DFT results

Y5Si3 (P6_3/mcm, No. 193) | r2SCAN | density of states at the Fermi level: 0.51 per eV per atom
LaRhIrGe2 (I-4m2, No. 119) | r2SCAN | shear modulus: 79.5 GPa | Young's modulus of elasticity: 199 GPa | lateral contraction ratio ν: 0.25 | ρ_calc: 10.3 g cm⁻³ | B: 131 GPa | Ranganathan–Ostoja-Starzewski anisotropy index: 0.29